Computed values

Sr3Zn6Sb5As (P31m) by PET-OMAD-S (machine-learned potential) → shear sound speed (polycrystalline) 1.661 km/s, elastic Debye temperature θ_D 188.8 K
Al₂CuNi (P4/mmm) by r2SCAN meta-GGA (remark: doubtful: it includes the strain energy of another functional's geometry) → heat of formation -0.47 eV per atom
Co4NiSi10 (C2/m), neutral Ni interstitial, 45-atom cell, from the pure elements by MACE-MPA-0 (machine-learned potential) → defect formation energy 0.33 eV
PbGeAs₂ (Cm), two-dimensional crystal, 2 monolayers by MACE-MPA-0+D3(BJ) (machine-learned potential) → cleavage energy 0.65 J/m^2
(010) SnGeTe₂ surface (Cm), slab thickness = 6.4 Å by DFT-LDA (remark: doubtful) → nearest-neighbor distance averaged over all atoms 2.743 angstrom
CsCl (Pm3̄m) by r2SCAN meta-GGA (remark: doubtful: it includes the strain energy of another functional's geometry) → heat of formation -2.20 eV per atom [observed: formation enthalpy -442.8 kJ/mol (298 K)]
SnHfSSe₃ (P3m1), neutral sulfur vacancy, pure-element reservoirs, 24-atom supercell by PBE+D3(BJ) → defect formation energy 4.34 eV
ZrTi3N4 (C2/m) by DFT (PBEsol) → heat of formation -1.92 eV per atom
In2PAs (Cm) by revPBE → theoretical band-gap energy 0.27 eV
(001) MnP-type NiSi surface (Pnma), slab thickness = 11.0 Å by DFT (PBE) → work function 4.30 eV [observed: NiSi (Pnma): work function 4.84 eV (approximate value)]
2H-TaS2 (P63/mmc), neutral N interstitial, 24-atom cell by PBE+D3(BJ) → DOS within ~0.4 eV of E_F 0.424 states/eV per atom
AlGa₂As₃ (Imm2), tin at the arsenic position (next to 1 Al and 3 Ga), doped at 1 in 15, biaxially strained by +0.75% in the (001) plane by r2SCAN meta-GGA (remark: doubtful: it includes the strain energy of another functional's geometry) → ΔE_sub 2.11 eV
(112̄0) Sn₂GeSi surface (R3m), film thickness: 4.3 Å, termination: H by r2SCAN+D3(BJ) → IP 5.07 eV
AuIn4 (I4/mmm) by optB88-vdW → DOS within ~0.4 eV of E_F 0.421 states/eV per atom
SnGe2Si5 (R3m), neutral Si interstitial, 32-atom cell by DFT (PBE) → maximum host-atom displacement 0.115 angstrom
AlN, neutral native aluminum interstitial, in the aluminum-rich limit, using a cell of 36 atoms by DFT (PBE) → defect formation energy 9.78 eV